Calculated properties

| compound | system | method | remark | zero-point correction to the transition-state energy (relative to the free gas and the empty glass) [eV] | zero-point correction to the reaction energy (from the free gas and the empty glass) [eV] |
|---|---|---|---|---|---|
| non-crystalline HfAl$_2$O$_5$ | reaction Al-O + H2 → Al-H + H-O of one molecule with one Al-O bond, for a representative 1.79 Å bond between the Al under attack (bound to 4 O) and the leaving-group O (bound to 1 Al and 2 Hf, at 120° and 128° to the bond) | r2SCAN+rVV10 | a learned potential made the glass; other bonds change too; the attacked bond doesn't fully break | 0.13 | 0.25 |